Simulation summary

Bi(HF)(BF4)2F (P21/m) / r²SCAN+rVV10 / E_f -2.77 eV per atom
cobalt metagermanate (R3̄) / r²SCAN+U / electron effective mass m* 0.40 m_0
C₁₀H₂₂N₄O₈ (P1) / r²SCAN+rVV10 / shortest H–O distance 0.97 angstrom / shortest H–N distance 1.01 angstrom / shortest C–H distance 1.09 angstrom / shortest C–O distance 1.23 angstrom / shortest C–N distance 1.33 angstrom
CaSr₂N (Immm) / r²SCAN+rVV10 / logarithmic derivative of the magnetic moment with respect to volume 1.35 / hydrostatic bulk modulus 23.1 GPa
NiTeI₂ (P2₁/m) / HSE06 / magnitude of the largest Ni magnetic moment within atomic spheres 1.40 μ_B / magnitude of the largest I magnetic moment within atomic spheres 0.11 μ_B
Y2Mg3Rh2 (C2/m) / r2SCAN / ⟨V_Bader⟩(Y) 17.2 Å³ / ⟨V_Bader⟩(Mg) 11.5 Å³ / ⟨V_Bader⟩(Rh) 40.6 Å³
PdErSi (Pmmn) / r2SCAN / R(450 nm) 48 % / R(550 nm) 47 % / R(633 nm) 47 % / R(650 nm) 48 %
InRh₂Ca (P4/mmm) / r2SCAN / EFG Vzz (Ca) 1.60 ×10²¹ V/m² / quadrupole asymmetry parameter for calcium 0.00 / magnitude of CQ(Ca) 1.58 MHz / highest zero-field quadrupole resonance frequency of the Ca nuclei 0.339 MHz / EFG Vzz (Rh) -2.71 ×10²¹ V/m² / quadrupole asymmetry parameter for rhodium 0.88